Calculated properties

* bare W(110), surface W atom (bonded to 10 W, and to Si of the adsorbate; level with the adsorbate-free surface's top heavy atom; one of 2 alike) beside the adsorbed product of the step SiH2* → SiH* + H* (earlier: SiH4 dissociates at its bond to H, then the fragment gives H to the face), coverage 0.88 per nm²: RPBE ΔSCF on r2SCAN+rVV10 geometries (remark: its lab check passed, but had no case like this; the product may have lower forms) core-level W 4f7/2 binding energy (from the Fermi level, calibrated to one measured line) 31.04 eV, core-level W 4f7/2 binding-energy shift (relative to the substrate's own line) -0.35 eV
* W(110)/a-HfO2/W(110) (+6.2 O/nm²), W atom (bonded to 1 H at 1.89 Å, 1 O at 2.33 Å and 6 W at 2.67 to 3.22 Å; bonded to the added H; in the electrode's outer plane) at H on O's site (1.3 Å outside the electrode's outer plane) in a stack: LAK ΔSCF on r2SCAN geometries (remark: atoms' shifts narrowly missed their lab check; one small model of the interface; the stack has a lower, rebuilt form) core-level W 4f7/2 binding energy (from the Fermi level, calibrated to one measured line) 31.21 eV, core-level W 4f binding-energy shift (relative to the mean line inside the electrode without the defect) 0.05 eV
* clean β-Si3N4(0001) surface, W atom (bonded to 6 C) of intact adsorbed W(CO)6, θ = 0.67 nm⁻²: HSE06 ΔSCF on r2SCAN+rVV10 geometries (remark: its lab check passed, but had no case like this; the surface is metastable, as it has a lower form; its calibration, in a metal, may not carry over; less sure for a transition metal in a compound) core-level W 4f7/2 binding energy (from the vacuum level of the adsorbate-free surface, calibrated to one measured line) 34.73 eV
* orthorhombic Hf0.5Zr0.5O2 between W(001) electrodes with 6.0 more O per nm², W atom (bonded to 2 O at 2.08 to 2.11 Å and 8 W at 2.74 to 3.40 Å; 2.4 Å from the defect's centre; in the electrode's outer plane that the polarization points towards) at an O vacancy (2.1 Å into the orthorhombic Hf0.5Zr0.5O2 from the electrode's outer plane that the polarization points towards) in a stack: PBEsol ΔSCF on r2SCAN geometries (remark: atoms' shifts narrowly missed their lab check; one small model of the interface; the stack has a lower, rebuilt form) core-level W 4f7/2 binding energy (from the Fermi level, calibrated to one measured line) 31.45 eV, core-level W 4f binding-energy shift (relative to the mean line inside the electrode without the defect) 0.40 eV, initial-state part of the W 4f shift (relative to the mean line inside the electrode without the defect) 0.65 eV, final-state (screening) part of the W 4f shift (relative to the mean line inside the electrode without the defect) -0.25 eV
* clean GaN(10-10) surface, W atom (in F5W; bonded to 5 F, and to N of the surface) of the adsorbed product of the step WF6 → WF5* + F*, θ = 1.01 nm⁻²: HSE06 ΔSCF on r2SCAN+rVV10 geometries (remark: its lab check passed, but had no case like this; its calibration, in a metal, may not carry over; the product may have lower forms; less sure, as electrons probably drifted into a level that the hole pulls down; functionals disagree widely; less sure for a transition metal in a compound) core-level W 4f7/2 binding energy (from the vacuum level of the adsorbate-free surface, calibrated to one measured line) 41.80 eV
* bare monoclinic HfO2(-111), W atom (in F5W; bonded to 5 F, and to 2 O of the surface) of the adsorbed product of the step WF6 → WF5* + F*, coverage 0.76 per nm²: PBEsol ΔSCF on r2SCAN+rVV10 geometries (remark: its lab check passed, but had no case like this; its calibration, in a metal, may not carry over; the product may have lower forms; less sure, as electrons probably drifted into a level that the hole pulls down; functionals disagree widely; less sure for a transition metal in a compound) core-level W 4f7/2 binding energy (from the vacuum level of the adsorbate-free surface, calibrated to one measured line) 41.89 eV